Calculated properties

[DFT-PBEsol] rhombohedral GaF3(10-10) surface, film 5.7 angstroms in thickness (remark: doubtful): surface energy σ = 0.82 J m⁻²
[PET-OMAD-S (machine-learned potential)] As5 In6 Sb1(010) surface in Cm, No. 8, film 19.6 angstroms in thickness: surface energy σ = 0.53 J m⁻²
[DFT-PBEsol] zinc-blende CdS in F-43m, (110) surface, 18.5 Å film: surface energy σ = 0.43 J m⁻²
[PET-OMat-S (machine-learned potential)] Co6 Ge6 Ti1(10-11) surface in P6/mmm, No. 191, film 11.4 angstroms in thickness: surface energy σ = 1.47 J m⁻²
[MACE-MPA-0+D3(BJ) (machine-learned potential)] BaS2 in C2/c, (010) surface, 7.2 Å film: surface energy σ = 0.82 J m⁻²
[PBE+D3(BJ)] Rb2 S3(100) surface in Cmc21, No. 36, film 3.8 angstroms in thickness (remark: doubtful: it includes the strain energy of another functional's geometry): surface energy σ = 0.41 J m⁻²
[PBE+D3(BJ)] zinc-blende CdTe in F-43m, (110) surface, 11.4 Å film (remark: doubtful: it includes the strain energy of another functional's geometry): surface energy σ = 0.38 J m⁻²
[DFT-PBE] CoNiSi2 in Pmc21, (010) surface, 5.8 Å film: surface energy σ = 2.92 J m⁻²
[EAM (force field)] Co2 Ni1 Pd1(110) surface in Pmmm, No. 47, film 6.2 angstroms in thickness: surface energy σ = 1.71 J m⁻²
[DFT-PBEsol] O4 Ru1 V1(010) surface in P21/c, No. 14, film 4.8 angstroms in thickness: surface energy σ = 1.08 J m⁻²
[DFT-PBEsol] TiNiSi2 in Pmn21, (100) surface, 7.6 Å film: surface energy σ = 1.61 J m⁻²
[PBE+D3(BJ)] CdZn3O4 in P3m1, (11-20) surface, 4.9 Å film (remark: doubtful: it includes the strain energy of another functional's geometry): surface energy σ = 1.07 J m⁻²